P4mm BaTiO$_3$(001) slab between two SrO-terminated SrRuO$_3$(001) electrodes held at the same potential, 17 cation planes thick, ending in TiO2, at -2.2% biaxial strain, cubic perovskite SrRuO3 strained to fit the film, abrupt single-domain model, at the interface that the polarization points away from; r2SCAN+rVV10 (remark: not checked against measurements); areal number density of film Ti to electrode Sr contacts: 26.6 per nm²; minimum distance between Ti in the film and Sr in the electrode: 3.37 angstrom; interatomic distance averaged over Ti(film)···Sr(electrode) contacts: 3.37 angstrom; areal number density of film Ba to electrode Sr contacts: 6.6 per nm²; minimum distance between Ba in the film and Sr in the electrode: 3.97 angstrom; interatomic distance averaged over Ba(film)···Sr(electrode) contacts: 3.97 angstrom
P4mm PbZr$_{0.5}$Ti$_{0.5}$O$_3$(001) slab between two SrO-terminated SrRuO$_3$(001) electrodes held at the same potential, 17 cation planes thick, ending in (Zr,Ti)O2, ordered alloy, cubic perovskite SrRuO3 strained to fit the film, abrupt single-domain model, at the interface that the polarization points away from; r2SCAN+rVV10 (remark: not checked against measurements); areal number density of film Ti to electrode Sr contacts: 12.6 per nm²; minimum distance between Ti in the film and Sr in the electrode: 3.47 angstrom; interatomic distance averaged over Ti(film)···Sr(electrode) contacts: 3.47 angstrom
P4mm PbTiO$_3$(001) slab between two SrO-terminated SrRuO$_3$(001) electrodes held at the same potential, 17 cation planes thick, ending in TiO2, cubic perovskite SrRuO3 strained to fit the film, abrupt single-domain model, with Sn in place of all the outermost cations at its top interface, polarized away from the top interface, at the interface that the polarization points toward; r2SCAN+rVV10 (remark: not checked against measurements); areal number density of film Ti to electrode Sr contacts: 26.6 per nm²; minimum distance between Ti in the film and Sr in the electrode: 3.43 angstrom; interatomic distance averaged over Ti(film)···Sr(electrode) contacts: 3.43 angstrom; areal number density of film Pb to electrode Sr contacts: 6.6 per nm²; minimum distance between Pb in the film and Sr in the electrode: 4.00 angstrom; interatomic distance averaged over Pb(film)···Sr(electrode) contacts: 4.00 angstrom
a shorted capacitor of tetragonal (P4mm) PbTiO3 (001) between SrO-ended SrVO3(001) electrodes, 17 cation planes thick, ending in TiO2, cubic perovskite SrVO3 strained to fit the film, abrupt single-domain model, at the interface that the polarization points toward; r2SCAN+rVV10 (remark: not checked against measurements); areal number density of film Ti to electrode Sr contacts: 26.6 per nm²; minimum distance between Ti in the film and Sr in the electrode: 3.38 angstrom; interatomic distance averaged over Ti(film)···Sr(electrode) contacts: 3.38 angstrom; areal number density of film Pb to electrode Sr contacts: 6.6 per nm²; minimum distance between Pb in the film and Sr in the electrode: 3.90 angstrom; interatomic distance averaged over Pb(film)···Sr(electrode) contacts: 3.90 angstrom